Computed values

cyclo[C(CH₂CH₃)CH₂CH₂CH₂CH₂]_ads → cyclo[C(CH₂CH₃)CH₂CH₂CH₂CH]_ads + H_ads at the ruthenium (10-15) surface by r2SCAN+rVV10//rev-vdW-DF2 (remark: the same calculation in rev-vdW-DF2 missed its lab check) → activation energy from the adsorbed reactant 0.05 eV